{"formula": "monoclinic Ga₂O₃", "case": "Pt dopant on a Ga site, Ga site with O coordination number 6 and average bond distance 2.00 Å, supercell moment 0 μB for charge +1, 1 μB for charge 0", "xc": "DD-r2SCAN", "remark": "the host also self-traps holes; such values missed their lab check", "full width at half maximum of the emission band at 0 K for hole capture at charge 0 [eV]": 0.65}
{"formula": "monoclinic HfO₂", "sg": "#14", "case": "Au dopant on a Hf site, total spin moment of 1 μB in the +2 charge state and 0 μB in the +1 charge state", "xc": "HISS", "remark": "such values missed their lab check", "emission bandwidth at 0 K for electron capture by a center of charge +2 [eV]": 0.54}